According to PET-OMat-S (machine-learned potential), monoclinic Al2SSe2 (Cc) has a GH of 20.40 GPa, a Hill-averaged Young's modulus of 48.67 GPa, a ν (Hill average) of 0.193, an aggregate compressional wave velocity VP of 4.080 km s⁻¹, a vt (polycrystal) of 2.517 km s⁻¹ and a Debye temperature from elastic constants of 282.1 K.

At the MACE-MPA-0 (machine-learned potential) level, rhombohedral TaNb2WC4 (R-3m) (ordered, space group R-3m, 20% unlike pairs) shows a GH of 80.21 GPa, a Hill-averaged Young's modulus of 223.3 GPa, a highest Γ-point phonon frequency of the simulation cell of 665.1 cm-1, a configurational energy relative to the ordered R3m structure containing 20% unlike pairs of 0.768 meV per atom, a ν (Hill average) of 0.392 and an aggregate compressional wave velocity VP of 6.352 km s⁻¹.

At the r²SCAN+rVV10 level, trigonal SiSb4Se7 (P-3m1) shows a GH of 24.84 GPa, a Hill-averaged Young's modulus of 61.24 GPa, a second-order elastic constant C11 of 96.91 GPa, a second-order elastic constant C12 of 25.30 GPa and a second-order elastic constant C13 of 20.98 GPa.

According to PET-OMat-S (machine-learned potential), cubic V12W2SiGe (Fm-3) has a GH of 69.52 GPa, a Hill-averaged Young's modulus of 186.4 GPa, a second-order elastic constant C11 of 302.7 GPa, a second-order elastic constant C12 of 141.5 GPa, a second-order elastic constant C44 of 62.99 GPa and a ν (Hill average) of 0.341.

According to vdW-DF3-opt2, cubic Ba2CdSeO6 (Fm-3m) has a GH of 63.45 GPa, a Hill-averaged Young's modulus of 161.9 GPa, a second-order elastic constant C11 of 202.6 GPa, a second-order elastic constant C12 of 79.58 GPa, a second-order elastic constant C44 of 64.79 GPa and a ν (Hill average) of 0.276.

According to PET-OMAD-S (machine-learned potential), trigonal SnGe4Si (P3m1) has a GH of 32.21 GPa, a Hill-averaged Young's modulus of 82.23 GPa, a second-order elastic constant C11 of 108.6 GPa, a second-order elastic constant C12 of 37.98 GPa, a second-order elastic constant C13 of 34.76 GPa and a second-order elastic constant C33 of 119.8 GPa.

According to optB88-vdW, monoclinic HfPtS2Se2 (Cm) has a GH of 15.79 GPa, a Hill-averaged Young's modulus of 41.58 GPa and a ν (Hill average) of 0.317.

At the PBEsol level, tetragonal Cu2InGaS4 (I-42m) shows a GH of 31.17 GPa, a Hill-averaged Young's modulus of 82.98 GPa, a second-order elastic constant C11 of 107.8 GPa, a second-order elastic constant C12 of 71.86 GPa and a second-order elastic constant C13 of 68.26 GPa.